Simulation summary

Formula	Space group	Case	Functional	Remark	Result
CH3(ads) on PhEt/Ru(10-15) (PhEt coverage 1.8 nm⁻²)	-	1.69 nm² cell, PhEt: ethylbenzene	r2SCAN+rVV10//rev-vdW-DF2	the same calculation in rev-vdW-DF2 missed its lab check on clean surfaces; the clean surface's cell may differ in width	change in adsorption energy relative to the clean surface (positive = weaker binding) 0.17 eV
gas-phase protonolysis TS for Ta(CH3)3Cl2 + HCOOH → Ta(HCOO)(CH3)3Cl + HCl	-	singlet PES	ωB97X-D3(BJ)	-	d(Ta–Cl) of the breaking bond 2.90 Å; Ta-Cl Mayer bond order (breaking bond) 0.36; d(H–O) of the breaking bond 1.39 Å; H-O Mayer bond order (breaking bond) 0.25; r_Ta–O (forming bond) 2.06 Å; Mayer bond order between the bond-forming Ta and O atoms 0.69
gaseous Ir(CO)(PF3)	-	name: carbonyl(trifluorophosphine)iridium	G0W0@ωB97X-D3(BJ)//ωB97X-D3(BJ)	not checked against measurements	binding energy of the occupied level numbered 1 from the HOMO, degenerate sets counted once 8.1 eV; binding energy of the occupied level numbered 2 from the HOMO, degenerate sets counted once 8.6 eV; binding energy of the occupied level numbered 3 from the HOMO, degenerate sets counted once 8.9 eV; binding energy of the occupied level numbered 4 from the HOMO, degenerate sets counted once 9.0 eV; binding energy of the occupied level numbered 5 from the HOMO, degenerate sets counted once 9.5 eV; binding energy of the occupied level numbered 6 from the HOMO, degenerate sets counted once 10.0 eV
adsorbate-free Si(100) with tilted dimers in a p(2×2) arrangement	-	band of the C-C stretch of CH bonded to two C and Hf (mixed with the rock of CH3 bonded to N; the lower in wavenumber of 2 such; one mode per cell) at the reacting site after the step HfCp(NMe2)3 → Hf(C5H5)(NMe2)2* + NMe2*, 1.2 nm² per periodic cell	r2SCAN+rVV10	the product may have lower forms	wave number (harmonic) 1143 1/cm; harmonic frequency with H replaced by D 1083 1/cm
α-quartz germanium dioxide	-	Nb-for-Ge substitution	r2SCAN with HSE06 band edges	this method missed its lab check	maximum stable charge state 1 e; minimum stable charge state -1 e
amorphous In-Ga mixed oxide with a molar In-to-Ga ratio of 2:1	-	Ga atom (bonded to 5 O at 1.88 to 1.96 Å), quenched structure 5, no defects	r2SCAN with semicore states	such values missed their lab check; a learned potential made the glass	⁷¹Ga C_Q 25.7 MHz
4H-silicon carbide	-	S-for-C substitution next to a Si vacancy defect, 4H polytype, charge -1, spin 1/2, on the hexagonal site of C and the quasi-cubic site of Si, about C1 symmetry, nucleus: S with 3 Si at 2.16 to 2.18 Å, part of the defect, 3.02 Å from the atom with the most spin	r2SCAN on HSE06 geometries	the isotropic part lacks core polarization	isotropic ³³S hyperfine constant 8.24 MHz; anisotropic ³³S hyperfine parameter b (A∥ = a + 2b) 1.58 MHz
gaseous CrF5	-	name: chromium pentafluoride	binary-encounter-Bethe (BEB) theory on Hartree-Fock orbitals with an ωB97M-V threshold	not checked against measurements; its ionization threshold is unsure	total EI cross section (15 eV) 0.0259 Å²; total EI cross section (20 eV) 0.297 Å²; total EI cross section (30 eV) 2.31 Å²
MgO	Fm-3m	Pt on Mg's site, charge +1, spin 1/2, about D4h symmetry, nucleus: Pt with 6 O at 2.06 to 2.26 Å, part of the defect and with the most spin	HSE06	transition-metal guests' couplings missed their lab check; much of the isotropic part may be the PAW potential's error; the orbital term is left out, and may be large	isotropic ¹⁹⁵Pt hyperfine coupling constant A_iso -193 MHz
free-standing (0001) film of 6 cation layers cut from hexagonal (P-3m1) La2O3	-	indexed on a 3.9 × 3.9 × 6.1 Å cell, 2×2 cell, bare, doped with 1 Si for La and 1 N for O per 53 Å² cell, dopants in the outermost cation layer	r2SCAN on r2SCAN+rVV10 geometries	not checked against measurements; includes a lasting rearrangement of the host	solution energy (taking up α-cristobalite and NH3 and giving off hexagonal La2O3 and H2O) 1.736 eV per Si; change in vacuum-level offset upon doping (face nearer the dopants minus far face) -0.46 eV
ZB AlN containing 8.33% zinc and 8.33% germanium (cation basis)	-	stress-free, Al40Zn4Ge4N48 SQS supercell, one configuration	r2SCAN+rVV10	-	average Bader charge of Al 2.49 e; average Bader charge of Ge 2.05 e; average Bader charge of Zn 1.08 e; average Bader charge of N -2.34 e
Si2N2O	Cmc21	interstitial Ag, in the lowest form on its migration path	HSE06	not checked against measurements	defect relaxation volume in charge state +1 at E_F = E_VBM 1.4 Å^3; V_rel (q = +1, E_F = CBM) 10.7 Å^3
cubic tungsten (W)	Im-3m, No. 229	substitutional Zn on the W site at the 1/2⟨111⟩ edge dislocation, slip vector 1/2⟨111⟩ on (110), line sense along ⟨112⟩, one defect per 7.7 Å of dislocation length	PBEsol	-	distance r from the core center, most stable site 0.7 Å
Ge(110) with adsorbed H covering the rest of the surface	-	those unreacted Ge-H bonds that were held in place (9 per cell) around the step SiH3* → SiH* + H2(g) (at two bonded surface atoms (Ge-SiH3 and Ge-H)), 1.4 nm² per periodic cell	finite-field PBEsol	not checked against measurements; each bond is taken as a local mode	total IR intensity of their stretching modes before the reaction step (electric field normal to the surface) 114 km/mol
surface-hydroxylated m-ZrO2(-111) (4.5 OH_br/nm²)	-	C atom (bonded to 3 H and C) of intact adsorbed MeCHO, adsorption density 0.75 nm⁻²	r2SCAN ΔSCF on r2SCAN+rVV10 geometries	its lab check passed, but had no case like this; a bond of the surface opens	C 1s binding energy (referenced to the vacuum level of the adsorbate-free surface, calibrated to one measured line) 289.90 eV
hydroxylated (001) surface of anatase TiO2 with 4.7 terminal OH groups per nm²	-	O atom (in C3H9O3Ti; bonded to C and Ti, and to Ti of the surface) of the adsorbed product of the step O-H* + Ti(OMe)4 → O-Ti(OMe)3* + MeOH, adsorption density 0.78 nm⁻²	PBEsol ΔSCF on r2SCAN+rVV10 geometries	its lab check passed, but had no case like this; the real surface's full reconstruction is left out; the product may have lower forms	O 1s binding energy (referenced to the vacuum level of the adsorbate-free surface, calibrated to one measured line) 537.25 eV; O 1s binding energy shift relative to the substrate peak 1.57 eV
amorphous Ga-Zn mixed oxide with a molar Ga-to-Zn ratio of 2:1	-	O atom (neighbours Ga at 1.89 Å (which has 5 O), Ga at 1.90 Å (4 O), Zn at 2.02 Å (4 O), Zn at 2.09 Å (4 O); 3.89 Å from the defect) at an O vacancy (charge +2; the missing O was bonded to 2 Ga and 2 Zn; nearest metals Ga at 2.1 Å, Ga at 2.3 Å, Zn at 2.4 Å, Zn at 2.7 Å and Ga at 3.6 Å)	LAK on r2SCAN geometries	such values missed their lab check; a learned potential made the glass; the sign means little, as η is near 1	¹⁷O C_Q 2.20 MHz; η (EFG) 0.83
SiH3OCH(CH3)2(ads) on Ti5Si3(0001) with Si/Ti termination	-	-	RPBE//rev-vdW-DF2	the same calculation in rev-vdW-DF2 missed its lab check; the program warned about an electronic state	chemisorption or physisorption energy (negative if bound) -1.73 eV; E_f (vs. CH4(g), H2O(g), SiH4(g), H2(g)) 0.38 eV
amorphous Al2O3 between TiN(001) electrodes with 5.2 more O per nm²	-	O atom (bonded to 4 Al at 1.84 to 2.18 Å; 2.9 Å from the defect's centre; 5.0 Å into the amorphous Al2O3 from the electrode's outer plane) at an O vacancy (2.1 Å into the amorphous Al2O3 from the electrode's outer plane) in a stack	r2SCAN ΔSCF	atoms' shifts narrowly missed their lab check; one small model of the interface; the stack has a lower, rebuilt form; the shift's zero is unsure by a few tenths of an eV	O 1s XPS peak shift toward higher binding energy relative to the mean line of defect-free a-Al2O3 at 3–5.5 Å from the metal 1.82 eV
amorphous In-Ga-Zn-O (In:Ga:Zn = 2:3:1)	-	O atom (bonded to 1 In, 1 Ga and 1 Zn; to 1 In and 2 Ga without the defect; 3.79 Å from the defect) at an O vacancy (charge 0; the missing O was bonded to 2 Ga and 1 Zn; nearest metals Ga at 0.9 Å, Ga at 2.0 Å, Zn at 2.2 Å, Zn at 2.9 Å and Ga at 3.2 Å)	HSE06 on r2SCAN geometries	such values missed their lab check; a learned potential made the glass; includes a lasting rearrangement of the glass	¹⁷O C_Q -4.40 MHz
product complex of the gas-phase reaction Ta(N(CH3)2)5 + SiH3OH → Ta(N(CH3)2)4(OSiH3) + HN(CH3)2	-	singlet; second reactant: a molecular model of a lone silanol, in its smallest model; surface modeled: silica	PBE0-D3(BJ)//ωB97X-D3(BJ)	not checked against measurements	ΔH(298 K) relative to separated reactants -129.8 kJ/mol
Pb monomer on the bare TiN(111) surface with Ti termination	-	-	r2SCAN+rVV10	this method missed its lab check on metal adatoms; the slab's magnetism may be an artefact	energy change on adsorbing an isolated atom on the surface (negative if bound) -4.202 eV
glassy TiSi2O6	-	one HCl molecule, at one cell's bottleneck, in a ring of 2 Ti, 4 Si and 6 O atoms, centred 1.8 Å from the nearest atom of the undisturbed glass, closest contact H to O 2.14 Å	r2SCAN+rVV10	not checked against measurements; a learned potential made the glass; for the intact gas, which may also react with the glass; counted from a lower form of the glass	diffusion barrier (highest point on the lowest-barrier path through the glass, relative to the lowest-energy site) 1.82 eV
amorphous In-Ga-Zn-O (In:Ga:Zn = 4:2:3)	-	In atom (with a share of the trapped electrons; neighbours O at 2.15, 2.17, 2.18, 2.22 and 2.38 Å; nearest metal In at 3.16 Å; 1.99 Å from the defect) at an O vacancy holding one H (charge -1; as H on metal; the missing O was bonded to 3 In and 1 Zn; nearest metals In at 2.0 Å, In at 2.0 Å, Zn at 2.3 Å, In at 2.7 Å and Zn at 3.2 Å)	r2SCAN ΔSCF	not checked against measurements; a learned potential made the glass; it may ionize in a larger cell; metals trap two of the electrons, and in HSE06 such forms are almost never as stable as charge +1; without the cell's charged background, about 0.2 eV higher per unit of positive charge	XPS chemical shift ΔE_b of the In 3d level relative to its mean in the defect-free film -0.89 eV